First-principles data

Within Boltzmann equation in r2SCAN, BaCaMgP2 (space group Cmc21) is found to have an off-diagonal share of the lattice thermal conductivity at 300 K from r2SCAN Boltzmann transport of 4.36 %, a κL,max/κL,min at 300 K (r2SCAN, BTE) of 1.78, a lowest directional κL at 300 K (r2SCAN, phonon BTE) of 2.05 W m-1 K-1, a mean phonon Γ/ω at 300 K (r2SCAN BTE) of 1.65 % and a Tr(κL)/3 (r2SCAN, T = 300 K) of 2.76 W m-1 K-1.
monoclinic Ag2MgMnO4 (space group P2/c) was studied in DFT-HSE06, where its calculated lowest direct bandgap equals 2.61 eV.
Within DFT-r2SCAN, tetragonal Fe5Co4 (space group I4/mmm) is found to have a heat of formation of -0.16 eV atom⁻¹.
A (221) slab of cubic Fe3Ag (space group Pm-3m) was studied in DFT-r2SCAN, where its vacuum work function equals 4.25 eV.
Within DFT-HSE06, monoclinic Bi2ScS4Br (space group C2/m) is found to have a calculated band gap of 2.55 eV.
Within HSEsol, orthorhombic Cu8GeS6 (space group Pmn2_1) is found to have a magnetic moment per atom of 0.00 μB/atom.
orthorhombic La2Rh3Bi2 (space group Pmmn) was studied in r2SCAN+rVV10, where its magnetic moment per atom equals 0.00 μB/atom.
Au2HgIn2Sn (space group R3m) was studied in DFT-r2SCAN, where its volume per atom equals 24.1 Å³ per atom.
Within r2SCAN+rVV10, orthorhombic MgBe2Te3 (space group Imm2) (temperature: 300) is found to have a largest eigenvalue of κ_lat (r2SCAN, phonon BTE, T = 300 K) of 27.63 W m-1 K-1, an average lattice thermal conductivity κL at 300 K without isotope scattering (Boltzmann transport equation, r2SCAN) of 26.72 W m-1 K-1, a relative weight of four-phonon processes in the scattering of heat-conducting phonons at 300 K (r2SCAN Boltzmann transport) of 12.0 %, a phonon mean free path at 50% cumulative lattice thermal conductivity at 300 K (BTE, r2SCAN) of 99.8 nm, a r2SCAN phonon thermal conductivity in the a direction at 300 K from Boltzmann transport theory of 18.46 W m-1 K-1 and a κL along b at 300 K (r2SCAN, phonon BTE) of 27.63 W m-1 K-1.
Within DFT-r2SCAN, orthorhombic Zn3CrN4 (space group Pmn2_1) is found to have a magnetic moment per atom of 0.00 μB/atom.
Within derived from Eliashberg theory (on r2SCAN's linear response, with PBEsol's spin-orbit correction), cubic TiW3 (space group Fm-3m) is found to have a clean-limit depairing current density of 2.52 MA/cm².
Within DFT-HSE06, cristobalite-like boron phosphate is found to have a magnetic moment per atom of 0.00 μB/atom.
tetragonal YNi2Ge2 (space group I4/mmm) was studied in DFT-r2SCAN, where its density equals 7.34 g/cm³, its ΔE vs. competing phases equals -44 meV atom⁻¹, its cohesive energy Ec equals 4.95 eV atom⁻¹ and its total DOS at the Fermi energy equals 0.61 per eV per atom.
monoclinic CdSb4O9 (space group P2/c) was studied in DFT-r2SCAN, where its volume per atom equals 13.7 Å³ per atom.
orthorhombic CuGaSeS (space group I2_12_12_1) was studied in DFT-r2SCAN, where its density equals 5.04 g/cm³, its ΔE vs. competing phases equals 8 meV atom⁻¹ and its cohesive energy Ec equals 3.69 eV atom⁻¹.
Within DFT-r2SCAN, a (011) slab of monazite-type calcium selenate is found to have a specific surface energy of 0.35 J/m^2.
Within DFT-r2SCAN, tetragonal SrIr2Si2 (space group I4/mmm) is found to have a heat of formation of -0.96 eV atom⁻¹.
Within DFT-r2SCAN, monoclinic Ca3MoO6 (space group P2_1/c) is found to have a magnetic moment per atom of 0.00 μB/atom.
orthorhombic ScAsTe (space group Pnma) was studied in DFT-HSE06, where its heat of formation equals -1.11 eV atom⁻¹.
monoclinic RuTaO4 (space group C2/m) (no spin) was studied in DFT-r2SCAN, where its volume per atom equals 11.2 Å³ per atom.
Within Boltzmann equation in r2SCAN, tetragonal Ag2MgGeO4 (space group I-4) is found to have a mean phonon Γ/ω (r2SCAN, 300 K) of 10.9 %.
tetragonal Ga2GeSe (space group I-42d) was studied in phonons at Γ and the response to a field (r2SCAN+rVV10), where its zero-frequency dielectric constant ε(0) given to AMSET equals 15.5 and its effective polar phonon energy equals 27 meV.
Within DFT-r2SCAN, orthorhombic Li2FeSiS4 (space group Pmn2_1) is found to have a compression modulus of 47 GPa.
Within Meep, on r2SCAN, hexagonal ZrFe6Ge6 (space group P6/mmm) is found to have a polarization extinction ratio (PER) of the wire grid at 365 nm of 39.2 dB and a WGP transmission T (λ = 365 nm) of 63 %.
Within Boltzmann equation in r2SCAN, with Pt's mass set to 106.4, orthorhombic SrPt3O6 (space group Cmmm) (temperature: 300, mass of: Pt, mass: 106.4) is found to have an off-diagonal share of the phonon thermal conductivity at 300 K from r2SCAN Boltzmann transport with one atomic species assigned a different mass of 0.51 %, a relative weight of four-phonon processes in the scattering of heat-conducting phonons at 300 K after changing the mass of one atomic species (r2SCAN Boltzmann transport) of 7.2 %, a phonon mean free path at 50% cumulative lattice thermal conductivity at 300 K (BTE, r2SCAN, one element's mass changed) of 152.8 nm, an a-axis lattice thermal conductivity κ_lat at 300 K with mass substitution on one element (r2SCAN, phonon BTE) of 34.22 W m-1 K-1, a b-direction κph at 300 K from the Peierls–Boltzmann equation at the r²SCAN level, with one element assigned a different atomic mass of 32.96 W m-1 K-1 and a κph ∥ c (300 K, phonon BTE, DFT-r2SCAN, modified mass for one element) of 42.76 W m-1 K-1.
orthorhombic K2AuP (space group Cmcm) was studied in strained cells' levels (r2SCAN, without spin-orbit coupling), where its deformation potential Ξ of the conduction band equals 1.7 eV.
tetragonal CuZn2AlSe4 (space group I-4) was studied in DFT-r2SCAN, where its magnetic moment per atom equals 0.00 μB/atom.
ZnAl2GeN4 (space group I-42m) was studied in phonons at Γ and the response to a field (r2SCAN+rVV10), where its zero-frequency dielectric constant ε(0) given to AMSET equals 8.8 and its effective polar phonon energy equals 97 meV.
monoclinic ditellurium pentoxide (space group P2_1) was studied in DFT-r2SCAN, where its Debye velocity vD equals 2.90 km/s, its fastest elastic wave speed in any crystal direction equals 6.45 km/s, its min. single-crystal sound speed (all directions) equals 1.80 km/s, its Zac (polycrystalline) equals 25.0 MRayl and its Cahill–Watson–Pohl κL,min at T = 300 K equals 0.88 W m-1 K-1.
trigonal InGeTe3 (space group P-31m) was studied in DFT-r2SCAN, where its density equals 5.64 g/cm³, its ΔE vs. competing phases equals -22 meV atom⁻¹ and its cohesive energy Ec equals 2.89 eV atom⁻¹.
rhombohedral gallium(II) sulfide (space group R-3m) was studied in r2SCAN+D4, where its layer exfoliation energy equals 15.5 meV/Å².
tetragonal BaPd2InSn (space group P4/nmm) was studied in DFT-r2SCAN, where its volume per atom equals 24.6 Å³ per atom.